First-principles data

When a (110)-oriented surface of α-KBH4 in F-43m, #216 (film thickness 9.5 Å) is calculated with DFT-PBE, the valence band maximum below the vacuum level is 6.5 eV. When the (010) surface of In2Al2BAs5 in Cm (4.0 Å film) is calculated with DFT-PBEsol, the valence band maximum below the vacuum level is 5.4 eV. When the (11-20) surface of In2GaPAs2 in P3m1 (6.3 Å film) is calculated with DFT-PBEsol, the valence band maximum below the vacuum level is 5.1 eV. When a 2D sheet of triclinic MoTe4Br in P-1, #2 (2 monolayers) is calculated with DFT (LDA), the valence band maximum below the vacuum level is 5.1 eV. When a 2D sheet of HfZrSeSO4 is calculated with HSEsol (remark: doubtful), the valence band maximum below the vacuum level is 5.7 eV. When a (001)-oriented surface of tetragonal LiAlO2 in P4_12_12, #92 (film thickness 4.7 Å) is calculated with HSE06@PBE, the valence band maximum below the vacuum level is 7.4 eV. Experimentally, CuI (F-43m) has an ionisation energy of 5.2 eV. When a (110)-oriented surface of γ-CuI (film thickness 18.9 Å) is calculated with DFT-r2SCAN, the valence band maximum below the vacuum level is 4.8 eV. When a (100)-oriented surface of orthorhombic ordered Ga0.8Al0.2P in Imm2, #44 (film thickness 5.8 Å) is calculated with DFT-PBE, the valence band maximum below the vacuum level is 5.5 eV.